| Formula | Symmetry | Functional | Compression modulus [GPa] |
|---|---|---|---|
| Cd₃Te₃O₁₀ | P2₁, monoclinic | MACE-MPA-0+D3(BJ) (machine-learned potential) | 59 |
| Au₃CuSn₂ | Immm, orthorhombic | PET-OMAD-S (machine-learned potential) | 102 |
| TiNb₃Si₂C₆ | P3m1, trigonal | PET-OMAD-S (machine-learned potential) | 191 |
| MnMo | Pm3̄m, cubic | DFT (LDA) | 303 |